RuAs (Pnma), -2% uniaxial strain along [001] / SCAN / electronic DOS in a window of about ±0.2 eV centered on the Fermi energy: 0.739 states/eV per atom
RhNiAl2 (P4/mmm), -3.6% biaxial strain in the (001) plane, other dimensions held / RPBE / electronic DOS in a window of about ±0.2 eV centered on the Fermi energy: 0.389 states/eV per atom / avg. Fermi velocity v_F: 5.106 10⁵ m/s / strain-induced change in total energy: 41.45 meV atom⁻¹ / mean biaxial stress (tension positive): -15.33 GPa
ruthenium diboride (Fddd, orthorhombic) / DFT (PBEsol) (remark: doubtful) / electronic DOS in a window of about ±0.2 eV centered on the Fermi energy: 0.095 states/eV per atom
CdB4Ge (Pmmm, orthorhombic) / DFT (PBEsol) / electronic DOS in a window of about ±0.2 eV centered on the Fermi energy: 0.223 states/eV per atom